Computed values

At the r²SCAN level, orthorhombic BaAgCdGe2 [F222, No. 22] shows an average volume per atom of 24.0 Å³ per atom. According to GGA-PBEsol, O-site N (N_O) (site 2 of 2) in orthorhombic LuH2O2Cl [Pnma, No. 62] (6.25% N) (remark: doubtful: the result may have an error that comes from the set-up or the analysis) has a largest single-site spin moment (m_max) of 0.232 Bohr magnetons.